{"compound": "missing O atom near the interface of amorphous HfO2 with amorphous InGaZn4O7", "system": "5.1 Å into the amorphous InGaZn4O7 from interface 2, at a site bonded to 2 Ga + 2 Zn", "method": "HISS", "remark": "one site in one model; one charge is only metastable; the defect moves or rebonds away from this site; a lower structure may be missing; the same calculation in HSE06 missed its lab check", "ε(+2/+1) − E_VBM, a-InGaZn4O7 [eV]": 5.04}